Computed values

ωB97M-V/SMD//B3LYP-D4 with no outer waters predicts that [Ru(C2H8N2)(OH)(H2O)3]⁺(aq) (octahedral, singlet, ligand bound by 2 amine N; ligand, in any protonation state: ethylenediamine) has a HOMO energy of -7.145 eV, a LUMO eigenvalue (state may have diffuse character) of 0.561 eV, a continuum solvation free energy ΔG_solv of -322.7 kJ mol⁻¹ and an electric dipole moment with respect to the center of mass of 6.93 D.
ωB97M-V/SMD//B3LYP-D4 with no outer waters predicts that [Ce(HPO4)(H2PO4)(H2O)4] in aqueous solution (distorted pentagonal bipyramidal, doublet, ligand bound by 3 phosphoryl O, protonated at phosphoryl O ×3; ligand, in any protonation state: phosphate) has a HOMO energy of -8.870 eV, a LUMO eigenvalue (state may have diffuse character) of 0.354 eV, a continuum solvation free energy ΔG_solv of -520.2 kJ mol⁻¹ and a net dipole moment of 39.32 D.
ωB97M-V/SMD//B3LYP-D4 with no outer waters gives aqueous [NbO(C2H3O2)(OH)2(H2O)2] (distorted octahedral, singlet, ligand bound by 1 carboxyl O; ligand, in any protonation state: acetate) a HOMO energy of -10.704 eV, a LUMO eigenvalue (state may have diffuse character) of 0.656 eV, a continuum solvation free energy ΔG_solv of -165.8 kJ mol⁻¹ and a net dipole moment of 13.29 D.
ωB97M-V/SMD//B3LYP-D4 with no outer waters predicts that [Mo(H3SiO4)(H2O)5]²⁺ dissolved in water (octahedral, quartet, ligand bound by 1 O, protonated at O ×3; ligand, in any protonation state: silicate) has a HOMO energy of -8.899 eV, a LUMO eigenvalue (state may have diffuse character) of 0.298 eV, a continuum solvation free energy ΔG_solv of -923.4 kJ mol⁻¹ and an electric dipole moment with respect to the center of mass of 15.09 D.
ωB97M-V/SMD//B3LYP-D4 with no outer waters predicts that aqueous [Hg(C3H2O4)2(H2O)]²⁻ (distorted seesaw, singlet, ligand bound by 3 carboxyl O; ligand, in any protonation state: malonate) has a HOMO energy of -9.653 eV, a LUMO eigenvalue (state may have diffuse character) of 0.333 eV, a continuum solvation free energy ΔG_solv of -704.1 kJ mol⁻¹ and an electric dipole moment with respect to the center of mass of 7.95 D.
ωB97M-V/SMD//B3LYP-D4 with no outer waters predicts that [Te(C2HO4)(OH)3] in aqueous solution (seesaw, singlet, ligand bound by 1 carboxyl O, protonated at carboxyl O; ligand, in any protonation state: oxalate) has a HOMO energy of -10.423 eV, a LUMO eigenvalue (state may have diffuse character) of 0.220 eV, a continuum solvation free energy ΔG_solv of -121.5 kJ mol⁻¹ and a net dipole moment of 8.64 D.
ωB97M-V/SMD//B3LYP-D4 with no outer waters gives [V(C2O4)(H2O)4]⁺(aq) (octahedral, triplet, ligand bound by 2 carboxyl O; ligand, in any protonation state: oxalate) a HOMO energy of -10.017 eV, a LUMO eigenvalue (state may have diffuse character) of -0.688 eV, a continuum solvation free energy ΔG_solv of -528.2 kJ mol⁻¹ and an electric dipole moment with respect to the center of mass of 25.71 D.
ωB97M-V/SMD//B3LYP-D4 with no outer waters gives the aqueous [Cd(C2H5O7P2)(H2O)4]⁻ ion (octahedral, singlet, ligand bound by 2 phosphoryl O, protonated at alcohol O and phosphoryl O; ligand, in any protonation state: 1-hydroxyethane-1,1-diphosphonate) a HOMO energy of -9.239 eV, a LUMO eigenvalue (state may have diffuse character) of 0.532 eV, a continuum solvation free energy ΔG_solv of -470.4 kJ mol⁻¹ and an electric dipole moment with respect to the center of mass of 22.69 D.
ωB97M-V/SMD//B3LYP-D4 with no outer waters predicts that aqueous [Ge(C2H3NO2)(OH)3]⁻ (trigonal bipyramidal, singlet, ligand bound by 1 O on N and 1 carbonyl O; ligand, in any protonation state: acetohydroxamate) has a HOMO energy of -8.604 eV, a LUMO eigenvalue (state may have diffuse character) of 0.753 eV, a continuum solvation free energy ΔG_solv of -276.6 kJ mol⁻¹ and an electric dipole moment with respect to the center of mass of 3.61 D.
ωB97M-V/SMD//B3LYP-D4 with no outer waters gives [Ce(C3H6NO2)(H2O)6]²⁺ dissolved in water (distorted dodecahedral, doublet, ligand bound by 2 carboxyl O; ligand, in any protonation state: β-alaninate) a HOMO energy of -9.082 eV, a LUMO eigenvalue (state may have diffuse character) of 0.254 eV, a continuum solvation free energy ΔG_solv of -921.6 kJ mol⁻¹ and an electric dipole moment with respect to the center of mass of 16.31 D.
ωB97M-V/SMD//B3LYP-D4 with no outer waters predicts that [WF(OH)3(H2O)2] in aqueous solution (distorted octahedral, spin triplet) has a HOMO energy of -7.249 eV, a LUMO eigenvalue (state may have diffuse character) of 0.585 eV, a continuum solvation free energy ΔG_solv of -233.1 kJ mol⁻¹ and a net dipole moment of 18.31 D.
ωB97M-V/SMD//B3LYP-D4 with no outer waters gives [Cu(C10H13N2O8)(H2O)]2- in aqueous media (distorted tetrahedral, singlet, ligand bound by 1 amine N and 2 carboxyl O, protonated at amine N; ligand, in any protonation state: ethylenediaminetetraacetate) a HOMO energy of -7.869 eV, a LUMO eigenvalue (state may have diffuse character) of 0.878 eV, a continuum solvation free energy ΔG_solv of -767.5 kJ mol⁻¹ and an electric dipole moment with respect to the center of mass of 16.11 D.
ωB97M-V/SMD//B3LYP-D4 with no outer waters predicts that [TiO(C2H6O2)(H2O)3]²⁺ dissolved in water (distorted octahedral, singlet, ligand bound by 2 alcohol OH, protonated at coordinated alcohol O ×2; ligand, in any protonation state: ethylene glycol) has a HOMO energy of -11.397 eV, a LUMO eigenvalue (state may have diffuse character) of -0.139 eV, a continuum solvation free energy ΔG_solv of -929.2 kJ mol⁻¹ and an electric dipole moment with respect to the center of mass of 8.93 D.
ωB97M-V/SMD//B3LYP-D4 with no outer waters predicts that [Zr(C2H3O2)2(H2O)4]²⁺ dissolved in water (dodecahedral, singlet, ligand bound by 4 carboxyl O; ligand, in any protonation state: acetate) has a HOMO energy of -11.549 eV, a LUMO eigenvalue (state may have diffuse character) of 0.247 eV, a continuum solvation free energy ΔG_solv of -883.4 kJ mol⁻¹ and an electric dipole moment with respect to the center of mass of 13.11 D.
ωB97M-V/SMD//B3LYP-D4 with no outer waters predicts that the aqueous [Bi(SO4)2(H2O)6]⁻ ion (distorted dodecahedral, singlet, ligand bound by 2 sulfuryl O; ligand, in any protonation state: sulfate) has a HOMO energy of -9.920 eV, a LUMO eigenvalue (state may have diffuse character) of 0.580 eV, a continuum solvation free energy ΔG_solv of -501.1 kJ mol⁻¹ and an electric dipole moment with respect to the center of mass of 30.48 D.
ωB97M-V/SMD//B3LYP-D4 with no outer waters gives [TeO2(H3SiO4)(OH)3]2- in aqueous media (octahedral, singlet, ligand bound by 1 O, protonated at O ×3; ligand, in any protonation state: silicate) a HOMO energy of -9.677 eV, a LUMO eigenvalue (state may have diffuse character) of 0.205 eV, a continuum solvation free energy ΔG_solv of -861.9 kJ mol⁻¹ and an electric dipole moment with respect to the center of mass of 5.22 D.